Formula	System	Functional	Remark	Orientationally averaged ε_∞
polar o-ZrO2 with 6.25% of the cations replaced by Fe and 1.56% of the O sites left vacant as compensation	stress-free, one quasi-random Zr30Fe2O63 cell	LDA	not checked against measurements	5.68
P42/nmc tetragonal ZrO2 containing 6.25% cerium on the metal sites	clamped to the polar phase's (001) plane at -2% biaxial strain, in its own lowest orientation, one quasi-random Zr30Ce2O64 cell	r2SCAN	not checked against measurements	5.23